Computed values

According to r2SCAN+SOC, a neutral missing platinum atom (VPt) (site 2 of 2) in Ca4Pt3 intermetallic (R-3m, No. 166) (28-atom supercell) has a D(E) averaged from about 0.4 eV below to about 0.4 eV above E_F of 0.402 states/eV per atom. According to r2SCAN, a germanium substitutional on tin (GeSn) (10-fold site) in Au7In6Sn2 intermetallic (R3, No. 146) (1 of 4 replaced) has a D(E) averaged from about 0.4 eV below to about 0.4 eV above E_F of 0.357 states/eV per atom. According to PBEsol, the neutral hydrogen interstitial (H_i) in Mo3Zn intermetallic (Pm-3n, No. 223) (32-atom supercell) has a D(E) averaged from about 0.4 eV below to about 0.4 eV above E_F of 0.643 states/eV per atom. According to rev-vdW-DF2, dititanium carbide (I41/amd, No. 141) has a D(E) averaged from about 0.4 eV below to about 0.4 eV above E_F of 0.534 states/eV per atom. According to mBEEF, a titanium substitutional on vanadium (Ti_V) in Zr2V3Cr intermetallic (R-3m, No. 166) (1 of 12 replaced) has a D(E) averaged from about 0.4 eV below to about 0.4 eV above E_F of 1.355 states/eV per atom. According to PBEsol, a neutral missing platinum atom (VPt) in iron platinum (Pmma, No. 51) (32-atom supercell) has a D(E) averaged from about 0.4 eV below to about 0.4 eV above E_F of 0.888 states/eV per atom, a cell spin magnetic moment of 0.097 μ_B and a highest spin moment of any atom of 2.855 μ_B. At the sX-LDA level, an iodine substitutional on selenium (ISe) (site 4 of 7) in NbW3Se7Te (P3m1, No. 156) (1 of 21 replaced) shows a D(E) averaged from about 0.4 eV below to about 0.4 eV above E_F of 0.201 states/eV per atom. According to r2SCAN, Ti4Fe3Pd intermetallic (P4/mmm, No. 123) (remark: doubtful) has a D(E) averaged from about 0.4 eV below to about 0.4 eV above E_F of 0.727 states/eV per atom, a spin polarization near E_F of -7.01 % and a highest spin moment of any atom of 1.999 μ_B. At the LDA level, L12 TiPt3 (Pm-3m) shows a D(E) averaged from about 0.4 eV below to about 0.4 eV above E_F of 0.747 states/eV per atom. According to HSE06, a neutral missing boron atom (VB) in niobium platinum boride (NbPtB) (Cmcm, No. 63) (30-atom supercell) has a D(E) averaged from about 0.4 eV below to about 0.4 eV above E_F of 0.339 states/eV per atom. According to PBEsol, a germanium substitutional on bismuth (GeBi) (5-fold site) in SrPd2Bi2 intermetallic (P-1, No. 2) (1 of 12 replaced) has a D(E) averaged from about 0.4 eV below to about 0.4 eV above E_F of 0.470 states/eV per atom. According to PBEsol, a neutral missing molybdenum atom (VMo) in W3MoGe4Si4 (P4mm, No. 99) (48-atom supercell) has a D(E) averaged from about 0.4 eV below to about 0.4 eV above E_F of 0.218 states/eV per atom.